Calculated properties

crystal	space group	system	method	remark	result
ZB gallium monoarsenide	-	O–vacancy complex (O_As–V_Ga), q = 0, S = 1, approx. Cs point group	HSE06	-	net spin on all the As atoms 1.69 electrons; net spin on all the Ga atoms 0.30 electrons; net spin on all the O atoms 0.00 electrons
quartz (silicon(IV) oxide)	P3₂21, no. 154	As–N complex (As_Si–N_O), charge state -1, total spin 1/2, approximate point group C1	HSE06	this charge is never the stable one	net spin on all the As atoms 0.38 electrons; net spin on all the N atoms 0.10 electrons; net spin on all the O atoms 0.51 electrons; net spin on all the Si atoms 0.02 electrons
monoclinic HfO2	P21/c	As on O's site, charge 0, spin 1/2, on the O site with 3 Hf at a mean 2.08 Å, about C1 symmetry	HSE06	this charge is never the stable one	net spin on all the As atoms 0.57 electrons; net spin on all the Hf atoms 0.11 electrons; net spin on all the O atoms 0.32 electrons
4H-carborundum	-	As–O complex (As_Si–Oᵢ), 4H polytype, silicon k site, 0 charge state, spin-1/2, approximate point group C1	PBEsol on HSE06 geometries	this charge is never the stable one; probably depends on the cell's size	net spin on all the As atoms 0.01 electrons; net spin on all the C atoms 0.32 electrons; net spin on all the O atoms 0.01 electrons; net spin on all the Si atoms 0.66 electrons
diamond cubic elemental silicon	Fd-3m, no. 227	As–Pt complex (As_Si–Pt_Si), charge state -1, S = 1, approximately C_3v symmetry	DD-PBE0 on HSE06 geometries	the ground state is unsure; sensitive to the k-mesh	net spin on all the As atoms 0.03 electrons; net spin on all the Pt atoms 0.43 electrons; net spin on all the Si atoms 1.54 electrons